Simulation summary

GGA-PBEsol gives CdMnO3 in I4/mcm a theoretical VBM–CBM gap of 0.2 eV.